Computed values

formula	space group	case	functional	defect formation energy at mid-gap [eV]
InO	I4/mmm	C on O's site, in the growth that favours it most	r²SCAN with HSE06 band edges	3.91